DFT results

Ba2CuAgSb2 (space group P-6m2), -1% uniaxial strain parallel to [11-20]; B3PW91; computed smallest direct gap: 1.249 eV
BiS (space group P-3m1), +1.2% shear strain between [1-100] and [0001]; r2SCAN+D3(BJ); average nearest-neighbor distance ⟨dNN⟩: 2.818 Å; smallest first-neighbour distance of bismuth: 2.730 Å; distance from Bi to its farthest first-shell neighbor: 2.999 Å
CaAs (space group P63/mmc), starting prototype: wurtzite; r2SCAN+D3(BJ) (remark: doubtful: it includes the strain energy of another functional's geometry); ΔHf: -0.72 eV/atom
Rb3RhH6 (space group Fm-3m), external pressure of 3 GPa; PBEsol+DMFT; maximum long-time d-shell magnetic moment in the paramagnetic phase: 0.000 Bohr magnetons; maximum instantaneous local moment of a d shell: 1.048 Bohr magnetons